Simulation summary

Compound  Case  Theory  Remark  log10 of the equilibrium site occupancy (fraction of sites) by the intact molecule at 250 °C, neglecting reactions
non-crystalline SiO2 with 4.1 surface OH groups per square nanometer  HfCl4 adsorbed on a full inhibitor layer of butanoic acid (bound by nPrCOOH + OH* → C4H7O2* + H2O; 3.4 per nm²), less one molecule per cell,, surface cell area 1.45 nm², p = 10 Pa  transition-state theory on ωB97M-V//r²SCAN+rVV10  not checked against measurements; one patch of a glass that a learned potential made; the slab has a lower form; with estimated vibrations  0.0
non-crystalline Al2O3 with 7.2 surface OH groups per square nanometer  bis(ethylcyclopentadienyl)ruthenium adsorbed on a full inhibitor layer of aniline (bound by aniline + OH* → C6H6N* + H2O; 4.5 per nm²), surface cell area 1.11 nm², p = 10 Pa  transition-state theory on optB88-vdW//r²SCAN+rVV10  not checked against measurements; one patch of a glass that a learned potential made; the slab has a lower form; with estimated vibrations  -6.7
Ru (0001), bare  tetrakis(dimethylamido)hafnium adsorbed on a full inhibitor layer of iodoethane (bound by EtI → C2H4* + I* + ½ H2; 2.5 per nm²), surface cell area 1.57 nm², p = 10 Pa  transition-state theory on r²SCAN+rVV10  not checked against measurements; with estimated vibrations  -6.4
clean (100)-oriented TiN surface  tricarbonyl(cycloheptatriene)molybdenum adsorbed on a full inhibitor layer of butanethiol (bound by BuSH → C4H9S* + ½ H2; 5.6 per nm²), surface cell area 1.78 nm², p = 10 Pa  transition-state theory on r²SCAN+rVV10  not checked against measurements; its electronic state is in doubt; the reference layer relaxed to a lower form; with estimated vibrations  -10.5
non-crystalline HfO2 with 6.7 surface OH groups per square nanometer  dichlorobis(cyclopentadienyl)hafnium adsorbed on a full inhibitor layer of (dimethylamino)trimethylsilane (bound by SiMe3(NMe2) + H* → SiC3H9* + C2H7N; 2.5 per nm²), surface cell area 1.19 nm², p = 10 Pa  transition-state theory on ωB97M-V//r²SCAN+rVV10  not checked against measurements; one patch of a glass that a learned potential made; with estimated vibrations  -5.5
Mo (110), bare  bis(tert-butylimido)bis(dimethylamido)molybdenum adsorbed on a full inhibitor layer of butanal (bound by butanal → C4H7O* + ½ H2; 5.9 per nm²), less one molecule per cell,, surface cell area 1.54 nm², p = 10 Pa  transition-state theory on rev-vdW-DF2//r²SCAN+rVV10  not checked against measurements; with estimated vibrations  -10.6
W (110), bare  tetraisopropoxohafnium adsorbed on a full inhibitor layer of acetylacetone (enol) (bound by Hacac → C5H7O2* + ½ H2; 2.7 per nm²), less one molecule per cell,, surface cell area 1.48 nm², p = 10 Pa  transition-state theory on r²SCAN+rVV10  not checked against measurements; with estimated vibrations  -4.8
Cu (111), bare  RuO4 adsorbed on a full inhibitor layer of pivalic acid (bound by tBuCOOH → C5H9O2* + ½ H2; 3.4 per nm²), less one molecule per cell,, surface cell area 1.48 nm², p = 10 Pa  transition-state theory on optB88-vdW//r²SCAN+rVV10  not checked against measurements; the inhibitors move aside, over an unknown barrier; with estimated vibrations  0.0